zirconium(IV) silicate (I4_1/amd, no. 141), (N_O–N_O) defect complex, charge -1, spin 1/2, about C1 symmetry, nucleus: Zr with 7 O at 2.13 to 2.30 Å and 1 N at 2.16 Å, 2.16 Å from the atom with the most spin
functional: r2SCAN on HSE06 geometries
remark: this charge is never the stable one
integrated spin magnetization in the atom's Voronoi volume: -0.001 electrons

clean (110) facet of RuAl, ordered monolayer of the phosphonic acid C11H25O3P (R-PO(OH)2 → RPO3H* + ½ H2, R = undecyl), Γ = 3.99 molecules nm⁻², 1/cell
functional: rev-vdW-DF2
remark: this kind of calculation missed its lab check; r2SCAN+rVV10's magnetism here may be an artefact; such changes were mostly too negative
work function difference (coated minus uncoated): -1.08 eV